formula & case & method & remark & result \\
\hline
amorphous InGaZnO4 cooled from the melt at 270 K/ps & In atom (bonded to 6 O; to 5 O without the defect; 3.02 Å from the defect) at interstitial H (charge -1; as a hydroxyl; nearest metals Zn at 2.5 Å, In at 2.7 Å, Ga at 2.9 Å, In at 3.0 Å and In at 3.0 Å) & HSE06 on r²SCAN geometries & such values missed their lab check, which had only other elements; a learned potential made the glass; it may ionize in a larger cell; metals trap two of the electrons, and in HSE06 such forms are almost never as stable as charge +1; the sign means little, as η is near 1 & ¹¹⁵In quadrupole coupling C_Q (eQV_zz/h) 253 MHz \\
a-InGaZnO (In:Ga:Zn = 3:1:2) & In atom (bonded to 5 O; 3.74 Å from the defect) at an O vacancy (charge +2; the missing O was bonded to 1 In, 1 Ga and 2 Zn; nearest metals Zn at 2.3 Å, In at 2.7 Å, Zn at 2.7 Å, Ga at 2.9 Å and Ga at 3.3 Å) & LAK on r²SCAN geometries & such values missed their lab check, which had only other elements; a learned potential made the glass & ¹¹⁵In quadrupole coupling C_Q (eQV_zz/h) 239 MHz \\
amorphous indium-zinc oxide (2:1 In:Zn) & In atom (bonded to 6 O; 2.92 Å from the defect) at interstitial H (charge -1; as a hydroxyl; nearest metals Zn at 2.3 Å, Zn at 2.5 Å, In at 2.7 Å, In at 2.9 Å and In at 2.9 Å) & LAK on r²SCAN geometries & such values missed their lab check, which had only other elements; a learned potential made the glass; it may ionize in a larger cell; metals trap two of the electrons, and in HSE06 such forms are almost never as stable as charge +1; includes a lasting rearrangement of the glass & ¹¹⁵In quadrupole coupling C_Q (eQV_zz/h) -303 MHz \\
a-InGaZnO (In:Ga:Zn = 2:1:1) & In atom (bonded to 6 O; 2.71 Å from the defect) at interstitial H (charge -1; as a hydroxyl; nearest metals Ga at 2.4 Å, In at 2.7 Å, In at 2.9 Å, Zn at 2.9 Å and In at 3.1 Å) & LAK on r²SCAN geometries & such values missed their lab check, which had only other elements; a learned potential made the glass; the structure isn't a minimum in HSE06; it may ionize in a larger cell; metals trap two of the electrons, and in HSE06 such forms are almost never as stable as charge +1; includes a lasting rearrangement of the glass & ¹¹⁵In quadrupole coupling C_Q (eQV_zz/h) -94 MHz \\
amorphous In-Ga oxide (In:Ga = 2:1) & In atom (bonded to 6 O at 2.08 to 2.31 Å), defect-free, quenched sample 1 & LAK on r²SCAN geometries & such values missed their lab check, which had only other elements; a learned potential made the glass & ¹¹⁵In quadrupole coupling C_Q (eQV_zz/h) -127 MHz \\
amorphous indium-gallium oxide (1:1 In:Ga) & In atom (bonded to 5 O; 2.87 Å from the defect) at interstitial H (charge +1; as a hydroxyl; nearest metals Ga at 2.4 Å, In at 2.6 Å, In at 2.6 Å, In at 2.9 Å and In at 3.2 Å) & HSE06 on r²SCAN geometries & such values missed their lab check, which had only other elements; a learned potential made the glass & ¹¹⁵In quadrupole coupling C_Q (eQV_zz/h) -193 MHz \\
a-InGaZnO (In:Ga:Zn = 5:1:6) & In atom (bonded to 4 O at 2.05 to 2.10 Å), defect-free, quenched sample 2 & HSE06 on r²SCAN geometries & such values missed their lab check, which had only other elements; a learned potential made the glass & ¹¹⁵In quadrupole coupling C_Q (eQV_zz/h) 165 MHz \\
a-InGaZnO (In:Ga:Zn = 10:1:1) & In atom (neighbours O at 2.01, 2.04 and 2.07 Å; H at 1.77 Å; nearest metal Ga at 3.32 Å; 1.77 Å from the defect) at an O vacancy holding two H (charge +2; as one H on metal and a hydroxyl; the missing O was bonded to 3 In; nearest metals In at 1.8 Å, In at 2.3 Å, In at 2.3 Å, In at 3.2 Å and In at 3.6 Å) & LAK on r²SCAN geometries & such values missed their lab check, which had only other elements; a learned potential made the glass & ¹¹⁵In quadrupole coupling C_Q (eQV_zz/h) -62 MHz; EFG asymmetry parameter η 0.74 \\
amorphous In-Ga-Zn oxide (In:Ga:Zn = 5:1:3) & In atom (bonded to 5 O at 2.08 to 2.13 Å), defect-free, quenched sample 4 & HSE06 on r²SCAN geometries & such values missed their lab check, which had only other elements; a learned potential made the glass & ¹¹⁵In quadrupole coupling C_Q (eQV_zz/h) 185 MHz \\
amorphous In-Ga-Zn oxide (In:Ga:Zn = 4:1:1) & In atom (bonded to 5 O at 2.07 to 2.17 Å), defect-free, quenched sample 1 & r²SCAN with semicore states & such values missed their lab check, which had only other elements; a learned potential made the glass & ¹¹⁵In quadrupole coupling C_Q (eQV_zz/h) 100 MHz \\
amorphous In-Zn oxide (In:Zn = 5:1) & In atom (bonded to 5 O and 1 H; to 5 O without the defect; 1.98 Å from the defect) at an O vacancy holding one H (charge +1; as H on metal; the missing O was bonded to 4 In; nearest metals In at 2.2 Å, In at 2.3 Å, In at 2.5 Å, In at 2.7 Å and Zn at 2.9 Å) & HSE06 on r²SCAN geometries & such values missed their lab check, which had only other elements; a learned potential made the glass; the sign means little, as η is near 1 & ¹¹⁵In quadrupole coupling C_Q (eQV_zz/h) 240 MHz \\
amorphous indium-gallium oxide (3:1 In:Ga) & In atom (bonded to 6 O at 2.13 to 2.23 Å), defect-free, quenched sample 2 & LAK on r²SCAN geometries & such values missed their lab check, which had only other elements; a learned potential made the glass; the sign means little, as η is near 1 & ¹¹⁵In quadrupole coupling C_Q (eQV_zz/h) -71 MHz \\
a-InGaZnO (In:Ga:Zn = 2:1:2) & In atom (bonded to 4 O; to 5 O without the defect; 2.55 Å from the defect) at an O vacancy holding two H (charge 0; as two H on metals; the missing O was bonded to 3 In and 1 Ga; nearest metals Ga at 1.9 Å, In at 2.3 Å, In at 2.6 Å, In at 2.6 Å and Ga at 3.3 Å) & LAK on r²SCAN geometries & such values missed their lab check, which had only other elements; a learned potential made the glass & ¹¹⁵In quadrupole coupling C_Q (eQV_zz/h) -268 MHz \\
amorphous indium-zinc oxide (1:3 In:Zn) & In atom (with a share of the trapped electrons; neighbours O at 2.20, 2.21, 2.32 and 2.32 Å; nearest metal Zn at 2.87 Å; 1.9 Å from the defect) at an O vacancy (charge 0; the missing O was bonded to 1 In and 3 Zn; nearest metals Zn at 1.7 Å, In at 1.9 Å, Zn at 1.9 Å, Zn at 2.2 Å and Zn at 3.0 Å) & HSE06 on r²SCAN geometries & such values missed their lab check, which had only other elements; a learned potential made the glass; it may ionize in a larger cell & ¹¹⁵In quadrupole coupling C_Q (eQV_zz/h) -234 MHz; EFG asymmetry parameter η 0.76 \\
amorphous form of In2O3 & In atom (bonded to 5 O at 2.02 to 2.47 Å), defect-free, quenched sample 2 & HSE06 on r²SCAN geometries & such values missed their lab check, which had only other elements; a learned potential made the glass & ¹¹⁵In quadrupole coupling C_Q (eQV_zz/h) -412 MHz \\